Computed values

* (111)-oriented silicon with hydrogen surface termination outside the reaction site, loss peak (mostly the Si-H stretch of SiH bonded to three Si) in the infrared difference spectrum (after less before, reacting groups only, field normal to the surface, 20 cm-1 line width) of the step SiH2Cl2(g) → SiHCl2* + H* (at two neighbouring top atoms (bare Si and bare Si)), slab model with a cell area of 1.2 nm²: r2SCAN+rVV10 (remark: the product may have lower forms) harmonic wavenumber 2148 cm-1
* SiO2 (amorphous, surface OH: 4.1 nm⁻²), band of the bend of OH bonded to Si (mixed with the Si-O stretch of OH bonded to Si; motion of the slab's own bonds; the 3rd highest in wavenumber of 3 such; one mode per cell) at the reacting site after the step O-H* + SiH3(NiPr2) → O-SiH3* + HNiPr2, slab model with a cell area of 1.5 nm²: rev-vdW-DF2 (remark: such values missed their lab check in r2SCAN+rVV10; one small patch, and a learned potential made the glass; the product may have lower forms; less sure, as it couples to atoms that were held) harmonic wavenumber 862 cm-1